- the gas-phase dissociative electron attachment e⁻ + ZrCl(NMe2)2 → Zr(NMe2)2⁻ + Cl: B2GP-PLYP-D3(BJ)//ωB97X-D3(BJ) (remark: not checked against measurements; spin-contaminated) minimum energy thermochemically required for the reaction at 0 K 5.22 eV
- amorphous In2O3, O atom (bonded to 4 In at 2.23 to 2.26 Å), defect-free, quenched sample 4: DFT-r2SCAN (remark: such values missed their lab check; a learned potential made the glass) C_Q(¹⁷O) -1.96 MHz, EFG tensor asymmetry 0.75
- amorphous ternary oxide containing indium and gallium in a mole ratio of 3 to 1, O vacancy (charge +1; the missing O was bonded to 3 In and 1 Ga; nearest metals Ga at 1.7 Å, In at 1.9 Å, In at 2.4 Å, In at 3.2 Å and Ga at 3.4 Å): LAK on r²SCAN geometries (remark: not checked against measurements; a learned potential made the glass; it may ionize in a larger cell; this form is never the stable one in HSE06) standard deviation σ of the entire In, Ga and H hyperfine pattern in ESR 288.3 mT, root-mean-square width of the entire electron spin resonance spectrum arising from indium, gallium and hydrogen hyperfine interactions (neglecting the nucleus that broadens it most) 44.4 mT, participation ratio (PR) of the spin density as a fraction of a roughly 180-atom cell 0.054
- hydroxylated wz-ZnO(0001) (5.6 μ-OH nm⁻²), N atom (in C6H18N3Zr; bonded to 2 C and Zr, and to Zn of the surface; one of 2 alike) of the adsorbed product of the step O-H* + Zr(NMe2)4 → O-Zr(NMe2)3* + HNMe2, adsorbed at an areal density of 0.92/nm²: r²SCAN ΔSCF on r²SCAN+rVV10 geometries (remark: not checked against measurements; the slab has an unscreened polarization field; the product may have lower forms) N 1s XPS chemical shift referenced to nitrogen bonded to 2 C and Zr in gaseous tetrakis(dimethylamido)zirconium(IV) -1.96 eV, ΔEB(N 1s), initial-state part (vs. N bound to 2 C and Zr in gas-phase Zr(NMe2)4) -0.89 eV, final-state (screening) part of the N 1s shift (relative to N bonded to 2 C and Zr in gaseous Zr(NMe2)4) -1.07 eV
- β-Si3N4, In dopant on a Si site, q = -1, defect density 1×10²⁰ cm⁻³, without phonon-carrier scattering, orientational average: PBEsol (partly with r²SCAN force constants) + T-matrix and Boltzmann transport (remark: the same calculation in r2SCAN missed its lab check on dopants that give free carriers; may not be converged in the phonon mesh; this method makes the pure crystal's conductivity far too high) lattice thermal conductivity κL at room temperature in the mass-only approximation for defect scattering 74.5 W/(m·K)
- pristine W(110), trichloro(cyclopentadienyl)hafnium adsorbed on a full inhibitor layer of acetic acid (bound by AcOH → C2H3O2* + ½ H2; 7.4 per nm²), less one molecule per cell,, surface cell area 1.48 nm², p = 10 Pa: transition-state theory on optB88-vdW//r²SCAN+rVV10 (remark: not checked against measurements; a better pose may have been missed; with estimated vibrations) log10 of the equilibrium fractional coverage by the intact molecule at 250 °C, ignoring reactions -9.6
- the gas-phase dissociative ionization e⁻ + SiOF2 → SiOF⁺ + F + 2 e⁻: ωB97M-V//ωB97X-D3(BJ) (remark: not checked against measurements) minimum energy thermochemically required for the reaction at 0 K 16.23 eV
- Si0.5Ge0.5(100)-(2×1), with one F on each dimer atom, etch step (*Ge)(*GeF)(*Si)SiF + H(g) → (*Ge)(*Si)SiHF + *GeF• (H• breaking the Si-Ge dimer bond, from the Si side), at a site where one Si atom starts bonded to F at 1.59, Si at 2.36, Ge at 2.39, Ge at 2.47 Å, 1.22 nm² cell: r²SCAN+rVV10 (remark: one random arrangement of the alloy) ΔE_ZPE for the reaction, from isolated reactants to product 0.20 eV
- fluorinated monoclinic HfO2(-111), with 18.3 F per nm², reaction Hf* + F* + H(Me2amd)(g) → Hf(Me2amd)* + HF(g) (Me2amd = N,N'-dimethylacetamidinate) at a top Hf atom (originally bonded to already come out onto the surface, 6.3 Å from its site, and has 6 F), in a rebuilt form of the surface, 1.31 nm² cell: rev-vdW-DF2//r²SCAN+rVV10 (remark: not checked against measurements; the surface has many rebuilt forms, and lower ones may exist; the surface is metastable, as it has a lower form) reaction energy of ligand uptake 0.18 eV
- SiHCl2(ads) → SiHCl(ads) + Cl(ads) on Si-terminated CoSi2(111): optB88-vdW//rev-vdW-DF2 (remark: not checked against measurements) ΔE of reaction with adsorbates at infinite separation 0.07 eV
- amorphous indium gallium zinc oxide with an atomic ratio of In:Ga:Zn = 2:1:2, In atom (bonded to 5 O; 3.54 Å from the defect) at an O vacancy holding two H (charge +2; as one H on metal and a hydroxyl; the missing O was bonded to 1 In, 1 Ga and 2 Zn; nearest metals Zn at 1.8 Å, Zn at 2.0 Å, Ga at 2.2 Å, In at 2.9 Å and Zn at 3.3 Å): DFT-r2SCAN (remark: such values missed their lab check, which had only other elements; a learned potential made the glass) ¹¹⁵In C_Q 178 MHz, EFG tensor asymmetry 0.76
- a-Ta2O5 slab with 4.7 surface OH per nm², inhibitor layer of butanethiol (bound by BuSH + OH* → C4H9S* + H2O), slab cell with a surface area of 1.27 nm²: r²SCAN+rVV10 (remark: this method missed its lab check on layers' densities and losses; one patch of a glass that a learned potential made; the slab has a lower form) differential adsorption reaction energy per molecule, 0 → 0.8 molecules/nm² (negative = exothermic) -0.20 eV, differential adsorption reaction energy per molecule, 0.8 → 1.6 molecules/nm² (negative = exothermic) -0.08 eV, differential adsorption reaction energy per molecule, 1.6 → 2.4 molecules/nm² (negative = exothermic) 0.11 eV
- Y-substituted wurtzite Zn0.67Mg0.33O (cation-site fraction 4.17%) with compensating cation vacancies (cation-site fraction 2.08%), stress-free, Zn29Mg16Y2O48 SQS supercell, one configuration: DFT (LDA) (remark: not checked against measurements) ε⊥(0) relative to c at fixed strain 7.62, static dielectric constant parallel to c at constant strain, ε∥^S 9.63
- clean Si(100)-p(2×2) surface with asymmetric dimers, Cl atom (bonded to Si of the surface; one of 2 alike) of reacted ZrCl4 (split into Cl2Zr (on Si) and 2 × Cl (on Si)), adsorbed at an areal density of 0.85/nm²: r²SCAN ΔSCF on r²SCAN+rVV10 geometries (remark: its lab check passed, but had no case like this; other products may be lower) Cl 2p3/2 binding energy (referenced to the vacuum level of the adsorbate-free surface, calibrated to one measured line) 203.91 eV
- bare Cu(111), reaction HfCp(NMe2)3 → C11H22HfN3* + H* (by C-H scission; HfCp(NMe2)3 = (cyclopentadienyl)tris(dimethylamido)hafnium) at a full inhibitor layer of butylamine (bound by BuNH2 → C4H10N* + ½ H2; 6.1 per nm²), 1.48 nm² cell, gas at 10 Pa: transition-state theory on rev-vdW-DF2//r²SCAN+rVV10 (remark: not checked against measurements; a surface atom is drawn up, over an unknown barrier; from a constrained structure, not a true saddle; with estimated vibrations) log10 of the forward rate constant from the adsorbed state (s⁻¹) at 250 °C -27.1
- Si vacancy near the interface of SiO2 on Si(001) under 1.5% biaxial compression, 2.1 Å from interface 1 into the Si, bonded to 4 Si atoms: HISS (remark: one site in one model; not converged with the cell's size; the same calculation in HSE06 missed its lab check) disproportionation energy U_eff for 2 D^q → D^(q+1) + D^(q−1), q = +1 0.79 eV
- amorphous ternary oxide containing indium and gallium in a mole ratio of 2 to 1, O atom (bonded to 2 In and 2 Ga; 3.81 Å from the defect) at interstitial H (charge -1; as a hydroxyl; nearest metals Ga at 2.4 Å, In at 2.5 Å, Ga at 2.6 Å, In at 2.6 Å and In at 2.7 Å): DFT-r2SCAN (remark: such values missed their lab check; a learned potential made the glass; metals trap two of the electrons, and in HSE06 such forms are almost never as stable as charge +1; the sign means little, as η is near 1) C_Q(¹⁷O) 3.19 MHz, EFG tensor asymmetry 0.94
- bare Ru(0001), band of the C-C stretch of CH bonded to two C and Ru (the 2nd highest in wavenumber of 4 such; one mode per cell) at the reacting site after the step aniline → NHPh* + H* (aniline dissociates at a bond to H), 1.0 nm² cell: DFT-PBEsol (remark: not checked against measurements; the product may have lower forms) out-of-plane IR intensity per cell 0.4 km/mol
- tetragonal barium silver arsenide BaAg2As2 [I4/mmm, No. 139], r2SCAN-optimized geometry: r²SCAN + Boltzmann transport with a constant mean free path (remark: this method missed its lab check; the mean Hall coefficient's sign depends on the scattering that is assumed; the bands' parts of the mean Hall coefficient nearly cancel, so unequal scattering could change even its sign) normal Hall coefficient at 295 K (low field along a, negative for n-type conduction) -8.08 ×10⁻¹⁰ m³/C, low-field ordinary Hall coefficient RH at 295 K for B ∥ c -3.92 ×10⁻¹⁰ m³/C, direction-averaged ordinary low-field Hall coefficient RH at 295 K (negative for electrons) -6.70 ×10⁻¹⁰ m³/C
- gas-phase reaction Ge(vinyl)4 → GeH(vinyl)3 + C2H2: CCSD(T)//PBE0-D3(BJ) (remark: not checked against measurements; a lower saddle may have been missed) ΔH‡ (298 K), one step 370.5 kJ/mol
- O in place of one Ir atom in the top plane of the stepped Ir(211) surface, O relaxes off the site: rev-vdW-DF2 z(O) − z(top atoms of clean surface) 0.95 Å, displacement Δr of O from its nominal lattice site 2.15 Å, distance between O and the closest Ir atom 1.90 Å, atoms-in-molecules (AIM) charge of oxygen -0.70 e, maximum relaxation distance of any host atom 0.12 Å
- regular In–O bond near the amorphous Al2O3/bixbyite In2O3(001) heterojunction, 0.6 Å into the bixbyite In2O3 from interface 2, total charge 0, reaction: In-O + H2O → In-OH + H-O: RPBE + transition-state theory with a kT/h prefactor (remark: one path at one site in one model; the reactants have a lower arrangement; not checked against measurements) log10 of the forward rate constant (s⁻¹) from the ZPE-corrected barrier at 125 °C 6.6, log10 of the forward rate constant (s⁻¹) from the ZPE-corrected barrier at 400 °C 9.4
- formation of [Pd(C6H5N3)(H2O)3]²⁺ from [Pd(H2O)4]²⁺ and C6H5N3 in aqueous solution with release of H2O, ligand, in any protonation state: benzotriazole: r²SCAN-D4/SMD//B3LYP-D4 with 12 explicit outer waters (remark: the same calculation in ωB97M-V/SMD missed its lab check; the method's mean absolute error on like measurements is 1.9 log units; a structure keeps a stray imaginary mode) log10 of the stability constant at 25 °C 9.1
- indium nitride InN, P dopant on an In site, net charge +2 e: DFT-r2SCAN P off-site displacement Δr 0.01 Å
- orthorhombic Pd-Al compound Pd5Al3 [Pbam, No. 55]: rev-vdW-DF2 (remark: counts from a falsely ferromagnetic state of an element) E_form -0.85 eV/atom
- SiH2N(CH3)2(a) → N(CH3)2(a) + SiH2(a) on the molybdenum (321) surface: r²SCAN+rVV10//rev-vdW-DF2 (remark: not checked against measurements) ΔE of reaction with adsorbates at infinite separation -0.83 eV
- interstitial H in the subsurface of Si-terminated TaSi2(10-12), areal hydrogen concentration 1.0 nm⁻², lowest-energy configuration with the atom in the first 2.15 Å below the surface: r²SCAN+rVV10 on rescaled rev-vdW-DF2 geometries (remark: the same calculation in rev-vdW-DF2 missed its lab check on pure metals) incorporation energy of H with μ_H = ½ E(H2) (gas-phase molecule, negative if exothermic) 0.54 eV, energy relative to adsorbed H 0.95 eV
- α-Al2O3, Co interstitial, charge +3, atom: Al with 6 O at 1.81 to 1.97 Å and 1 Co at 2.26 Å, 2.3 Å from the defect: r²SCAN ΔSCF (remark: such values missed their lab check, which had only other elements) change in aluminum 2p binding energy from its perfect-crystal value 1.34 eV, initial-state Al 2p binding-energy shift with respect to the pristine crystal 1.46 eV, final-state contribution to the Al 2p core-level shift relative to the perfect crystal -0.12 eV
- the aqueous cleavage of the Si-O bond of Si(OH)F2-OSiH3 (a cluster model of SiO2) by acid hydrolysis with H3O⁺, 3 further explicit waters, etchant at 1 mol/L, associative path: LC-ωPBE-D3(BJ)/SMD//B3LYP-D4 (remark: this method missed its lab check; probably too high, as the hydronium must stay beside the bond) ΔG(separated reactants → reactant complex) at 25 °C 36.3 kJ/mol, ΔG‡(TS1) vs. separated reactants (Si–O formation, 25 °C) 61.6 kJ/mol, G_rel of the 1st intermediate (adduct, T = 25 °C, referenced to separated reactants) 51.3 kJ/mol, ΔG‡(TS2, H transfer) measured from the separated reactants at 25 °C 71.5 kJ/mol, Gibbs free energy of the second intermediate (adduct) relative to the separated reactants at 25 °C 70.2 kJ/mol, relative Gibbs energy of intermediate 3 (adduct, 25 °C, separated reactants = 0) 67.2 kJ/mol
- hexagonal tungsten carbide WC [P-6m2, No. 187], dissolved Mn, Δμi ≤ 0 and vacancy E_f ≥ 0 as the only bounds on the rich limits, no limits from other compounds: DFT-r2SCAN (remark: this method missed its lab check) activation energy for W-vacancy-mediated diffusion at equilibrium under W-rich conditions, referenced to the most stable site 9.94 eV, equilibrium activation energy Q for diffusion via C vacancies in the W-rich limit, measured from its lowest-energy site 9.13 eV, equilibrium activation energy Q for diffusion via W vacancies in the C-rich limit, measured from its lowest-energy site 9.48 eV, activation energy for C-vacancy-mediated diffusion at equilibrium under C-rich conditions, referenced to the most stable site 10.51 eV
- gas-phase reaction Nb(NtBu)(NMe2)3 → Nb(NtBu)H(NMe2)2 + MeN=CH2: transition-state theory on ωB97M(2)//PBE0-D3(BJ) (remark: not checked against measurements; the saddle lies below the separated products) lg(k∞/s⁻¹) at T = 200 °C -6.4, lg(k∞/s⁻¹) at T = 300 °C -2.9, lg(k∞/s⁻¹) at T = 400 °C -0.5
- In-vacancy defect near the interface of an amorphous HfO2 film on amorphous In3GaZn2O8, depth in a-In3GaZn2O8 = 3.2 Å, relative to interface 1: DFT-HSE06 (remark: one site in one model; includes a wider rearrangement of the stack; this method missed its lab check) E(+1/0) − EV, with EV of amorphous In3GaZn2O8 1.06 eV, E(0/-1) − EV, with EV of amorphous In3GaZn2O8 1.12 eV